DFT results

In the lab, Cs2Te (Pnma) shows a band gap of 3.3 eV. DFT-PBEsol predicts that caesium telluride (space group Pnma, orthorhombic) has a computed band gap of 1.8 eV.
hybrid DFT (HSE06) predicts that AlHf2N (space group P63/mmc, hexagonal) (in the Ti2AlN lattice) has a computed band gap of 0.0 eV.
hybrid DFT (HSE06) gives Mg2Zn2S3Se (space group Pm) (-1.6% uniaxial strain along [010]) a computed band gap of 3.3 eV.
r2SCANh predicts that Hg3PbSe3Te (space group Cm, monoclinic) (in the CdHg3TeSe3 lattice) has a computed band gap of 1.5 eV.
SCAN gives Al3CuNi2 (space group P-3m1, trigonal) a computed band gap of 0.0 eV.
HISS predicts that SbRuO3 (space group R3c) (remark: doubtful: it relaxed to a cell whose proportions differ from the given one's by over 8%) has a computed band gap of 0.0 eV.
hybrid DFT (HSE06) gives La2SnTe (space group R-3m, rhombohedral) a computed band gap of 0.0 eV.
N12-SX gives Cl5Rb2Sc (space group P4/mmm, tetragonal) (in the Cs2ScCl5 lattice) a computed band gap of 5.0 eV.